Task: estimate the PBEsol on r2SCAN+rVV10 geometries result for a free-standing (100) film of 8 cation layers cut from brookite (Pbca) TiO2 (indexed on a 9.2 × 5.4 × 5.1 Å cell, bare) (remark: not checked against measurements; these methods wrongly put other TiO2 phases below rutile).
Answer: energy difference ΔE relative to the bulk tetragonal rutile (P42/mnm) phase 177.7 meV per cation and bulk energy difference ΔE (parent crystal minus P42/mnm rutile) -41.9 meV per cation